Computed values

Sn(NMe2)4 adsorbed on aminated monoclinic HfO2(001), with 3.8 bridging NH2 and 3.8 bridging OH per nm², coverage 0.95 per nm², reacted: SnC8H25N4 (with H from the surface, on Hf and N) by HSE06-D3//r2SCAN+rVV10 (remark: not checked against measurements; the surface is metastable, as it has a lower form; other products may be lower) → reaction energy for chemisorption from the gas, with reaction at the surface (negative = exothermic) -1.51 eV
Ti(NMe2)4 adsorbed on bare β-Si3N4(0001), coverage 0.67 per nm², reacted: split into TiC6H18N3 (on N and Si) and C2H6N (on Si), 1 Ti-N bond opened by rev-vdW-DF2//r2SCAN+rVV10 (remark: not checked against measurements; the surface is metastable, as it has a lower form; other products may be lower) → reaction energy for chemisorption from the gas, with reaction at the surface (negative = exothermic) -6.36 eV
Si$_2$H$_6$ on the unpassivated (10$\bar{1}$0) face of wurtzite ZnO, coverage 0.75 per nm², reacted: split into Si2H4 (on O and Zn) and 2 × H (on Zn), 2 Si-H bonds opened by ωB97M-V//r2SCAN+rVV10 (remark: not checked against measurements; other products may be lower) → reaction energy for chemisorption from the gas, with reaction at the surface (negative = exothermic) -2.50 eV
SiH2(NEt2)2 adsorbed on bare Pd(111), coverage 0.61 per nm², reacted: split into SiC8H21N2 (on Pd) and H (on Pd), 1 Si-H bond opened by rev-vdW-DF2 (remark: the same calculation in r2SCAN+rVV10 missed its lab check; other products may be lower) → reaction energy for chemisorption from the gas, with reaction at the surface (negative = exothermic) -3.35 eV
B$_2$H$_6$ adsorbed at the bare (10$\bar{1}$0) facet of GaN, coverage 1.01 per nm², reacted: 1 of its B on 1 N, 1 of its H on 1 Ga, rearranged, and in the adsorbate 1 B-H bond opened by rev-vdW-DF2//r2SCAN+rVV10 (remark: not checked against measurements; other products may be lower) → reaction energy for chemisorption from the gas, with reaction at the surface (negative = exothermic) -1.93 eV
InMe3 adsorbed on bare Ge(111), with adatoms and rest atoms (2×2), coverage 0.60 per nm², reacted: split into InC2H6 (on Ge) and CH3 (on Ge), 1 In-C bond opened by HSE06-D3//r2SCAN+rVV10 (remark: the same calculation in r2SCAN+rVV10 missed its lab check; other products may be lower) → reaction energy for chemisorption from the gas, with reaction at the surface (negative = exothermic) -2.34 eV
EtSH adsorbed on zinc-blende ZnS(110), with one H2S for each top Zn, a third of them split into SH and H, coverage 0.82 per nm², reacted: its S on 1 Zn, H2S came loose from the slab, and in the surface 1 S-Zn bond opened by RPBE-D3//r2SCAN+rVV10 (remark: not checked against measurements; other products may be lower) → reaction energy for chemisorption from the gas, with reaction at the surface (negative = exothermic) -0.48 eV
H$_2$O$_2$ on the bare (0001) facet of hexagonal La$_2$O$_3$, coverage 0.83 per nm², reacted: split into 2 × OH (on La), 1 O-O bond opened by rev-vdW-DF2//r2SCAN+rVV10 (remark: other products may be lower) → reaction energy for chemisorption from the gas, with reaction at the surface (negative = exothermic) -1.62 eV
O$_3$ adsorbed at the bare (110) facet of GaP, coverage 0.80 per nm², reacted: split into O (on Ga and P), PO (with P from the surface, on Ga) and O (on Ga), 2 O-O bonds opened by r2SCAN+rVV10 (remark: this method missed its lab check) → reaction energy for chemisorption from the gas, with reaction at the surface (negative = exothermic) -10.99 eV
NF$_3$/freestanding 1L-MoS$_2$ with V_S in the top S plane at a concentration of 1 per 16 sites of that plane, coverage 0.72 per nm², reacted: split into NF2 (unbound) and F (on Mo), 1 F-N bond opened by r2SCAN+rVV10 (remark: not checked against measurements; other products may be lower) → reaction energy for chemisorption from the gas, with reaction at the surface (negative = exothermic) -2.09 eV
SiH$_2$Cl$_2$ adsorbed on hydroxylated MgO(111), with 13.1 bridging OH per nm², coverage 1.09 per nm², reacted: split into SiH2 (on O) and 2 × Cl (unbound), 2 Si-Cl bonds opened by rev-vdW-DF2//r2SCAN+rVV10 (remark: not checked against measurements; other products may be lower) → reaction energy for chemisorption from the gas, with reaction at the surface (negative = exothermic) -0.95 eV
SiH$_2$Cl$_2$ adsorbed on fluorinated monoclinic ZrO$_2$(001) with 7.5 bridging F per nm², coverage 0.93 per nm², reacted: split into SiH2Cl (on O and Zr) and Cl (on Zr), 1 Si-Cl bond opened by HSE06-D3//r2SCAN+rVV10 (remark: not checked against measurements; other products may be lower) → reaction energy for chemisorption from the gas, with reaction at the surface (negative = exothermic) -1.91 eV
SiMe3Cl adsorbed on fluorinated bixbyite Y2O3(111), with 9.3 F per nm², coverage 0.52 per nm², reacted: split into SiC3H9 (on O) and Cl (on Y), 1 Si-Cl bond opened by ωB97M-V//r2SCAN+rVV10 (remark: not checked against measurements; one of several forms of this termination; other products may be lower) → reaction energy for chemisorption from the gas, with reaction at the surface (negative = exothermic) -2.03 eV
EtSH adsorbed on bare TiC(100), coverage 0.82 per nm², reacted: split into C2H5S (on C and Ti) and H (on C), 1 S-H bond opened by r2SCAN+rVV10 (remark: this method missed its lab check; other products may be lower) → reaction energy for chemisorption from the gas, with reaction at the surface (negative = exothermic) -1.66 eV
ZnEt2 adsorbed on bare Nb(110), coverage 0.81 per nm², reacted: split into ZnC2H5 (on Nb) and C2H5 (on Nb), 1 Zn-C bond opened by r2SCAN+rVV10 (remark: this method missed its lab check; other products may be lower) → reaction energy for chemisorption from the gas, with reaction at the surface (negative = exothermic) -2.87 eV
Ta(NtBu)(NEt2)3 adsorbed on hydroxylated β-Ga2O3(010), with 5.8 terminal OH and 5.8 bridging OH per nm², coverage 0.49 per nm², reacted: TaC16H40N4 (with H from the surface, on O) by rev-vdW-DF2//r2SCAN+rVV10 (remark: not checked against measurements; other products may be lower) → reaction energy for chemisorption from the gas, with reaction at the surface (negative = exothermic) -1.62 eV
MoF$_6$ on Si$_{0.5}$Ge$_{0.5}$(100) where every dimer has OH on its Si atom and H on its Ge atom, these alternating sides along the row, coverage 0.82 per nm², reacted: split into MoF5 (on Ge) and F (on Si), 1 Mo-F bond opened by RPBE-D3//r2SCAN+rVV10 (remark: not checked against measurements; one random arrangement of the alloy; other products may be lower) → reaction energy for chemisorption from the gas, with reaction at the surface (negative = exothermic) -0.90 eV
SiH2(NHtBu)2 adsorbed on bare rutile TiO2(110), coverage 0.65 per nm², reacted: its Si on 1 O, rearranged, and in the adsorbate 1 Si-H bond opened and 1 N-H bond formed by RPBE-D3//r2SCAN+rVV10 (remark: not checked against measurements; electrons probably enter the slab's conduction band, so it's sensitive to the cell and method; depends on the slab's thickness; other products may be lower) → reaction energy for chemisorption from the gas, with reaction at the surface (negative = exothermic) -2.49 eV
NH2 adsorbed on amorphous Ta2O5 with 4.7 OH per nm², coverage 0.79 per nm², reacted: NH4 (with H2 from the surface, unbound) by HSE06-D3//r2SCAN+rVV10 (remark: not checked against measurements; one small patch, and a learned potential made the glass; the surface is metastable, as it has a lower form; other products may be lower) → reaction energy for chemisorption from the gas, with reaction at the surface (negative = exothermic) -0.81 eV
RuO$_4$ adsorbed on Cl-terminated Si(111), with one Cl on each top Si atom, coverage 0.87 per nm², reacted: split into RuO2Cl (with Cl from the surface, on Si) and 2 × O (on Si), 2 Ru-O bonds opened by ωB97M-V//r2SCAN+rVV10 (remark: not checked against measurements; other products may be lower) → reaction energy for chemisorption from the gas, with reaction at the surface (negative = exothermic) -7.74 eV
AlMe2Cl adsorbed on fluorinated rutile SnO2(110), with 4.7 terminal F and 4.7 bridging F per nm², coverage 0.78 per nm², reacted: its Al on 2 F, rearranged, and in the adsorbate 1 Al-C bond opened and 1 C-C bond formed by rev-vdW-DF2//r2SCAN+rVV10 (remark: not checked against measurements; electrons probably enter the slab's conduction band, so it's sensitive to the cell and method; depends on the slab's thickness; counts from the monomer, though the vapour can be largely dimers) → reaction energy for chemisorption from the gas, with reaction at the surface (negative = exothermic) -3.84 eV
Ti(0001) with adsorbed BF$_3$ and no other surface species or termination layer, coverage 0.84 per nm², reacted: split into BF2 (on Ti) and F (on Ti), 1 B-F bond opened by rev-vdW-DF2 (remark: the same calculation in r2SCAN+rVV10 missed its lab check; the program warned about an electronic state; other products may be lower) → reaction energy for chemisorption from the gas, with reaction at the surface (negative = exothermic) -2.48 eV
Pt(111) with adsorbed Si$_2$Cl$_6$ and no other surface species or termination layer, coverage 0.94 per nm², reacted: split into SiCl3 (on Pt), SiCl2 (on Pt) and Cl (on Pt), 1 Si-Si and 1 Si-Cl bonds opened by r2SCAN+rVV10 (remark: this method missed its lab check; other products may be lower) → reaction energy for chemisorption from the gas, with reaction at the surface (negative = exothermic) -4.19 eV
CF2 adsorbed on α-cristobalite SiO2(101) with 4.9 NH2 per nm², coverage 0.61 per nm², reacted: CH2NF2 (with NH2 from the surface, on Si) by HSE06-D3//r2SCAN+rVV10 (remark: not checked against measurements; the surface is metastable, as it has a lower form; other products may be lower) → reaction energy for chemisorption from the gas, with reaction at the surface (negative = exothermic) -2.10 eV